Calculated properties

- thermal ALD of NiAl on Al-terminated NiAl(100) using Ni(CH2CHCH2)Cp, AlCl₃ and H₂ dosed in that order, doses: 10 Pa for 2 s then 100 Pa for 10 s then 100 Pa for 10 s, with 5 s purges: a mean-field microkinetic model on RPBE//rev-vdW-DF2 (worse than guessing on published processes) (remark: this model missed its lab check; growth from the precursor alone may be false; the precursor already loosens a ligand as it lands; the model has no sink for the precursor's carbon, so any that stays limits growth; no growth of NiAl, with solid C favoured; that may be false, as this functional puts deposition too far uphill) net Al GPC at 200 °C 0.00 atoms/nm², net Ni GPC at 200 °C 0.00 atoms/nm², net Al GPC at 300 °C 0.011 atoms/nm², net Ni GPC at 300 °C 0.011 atoms/nm²